{"compound": "ordered Hf0.5Zr0.5O2", "space_group": "P21, no. 4", "system": "P_i, chemically ordered alloy", "method": "HSE", "remark": "the guest may have taken a host atom's site; this charge state isn't settled", "minimum P–Hf interatomic distance in charge state -5 [angstrom]": 2.42}